adsorbed Bi monomer on the clean (001) surface of beta-Mo2N by rev-vdW-DF2 → minimum adatom–N distance at the TS of the lowest-barrier hop 2.66 Å, perpendicular height at the transition state for the most favourable hop, referenced to the clean surface's highest atom 2.11 Å, q_Bader(TS), lowest-barrier hop -0.07 e, adatom spin moment magnitude (Hirshfeld) at the lowest-barrier hopping saddle point 0.00 μB
Ru(0001), with a quarter layer of O in hcp hollows (2×2), band of the symmetric W-F stretch of F bonded to Ru and W (one mode per cell) at the reacting site after the step WF6 → WF5* + F*, 1.0 nm² cell by DFT (PBEsol) (remark: such values missed their lab check in r2SCAN+rVV10; the product may have lower forms) → harmonic wavenumber 515 1/cm
amorphous InGaZnO_x (In/Ga/Zn molar ratio 1/2/1), Ga atom (bonded to 4 O at 1.79 to 1.95 Å), pristine structure from quench run 6 by LAK on r2SCAN geometries (remark: such values missed their lab check; a learned potential made the glass) → gallium-71 quadrupolar coupling C_Q -23.8 MHz
hexagonal lanthanum sesquioxide in P-3m1, N_O-Zr_La complex, most stable configuration of each charge state by HSE06 hybrid DFT (remark: its two charges lie on unlike sites or axes; not checked against measurements) → (-2/0) level relative to the valence band maximum 4.93 eV, d(E_T − E_V)/dp, 0/-2 level 16 meV/GPa, d(E_C − E_T)/dp, 0/-2 level -10 meV/GPa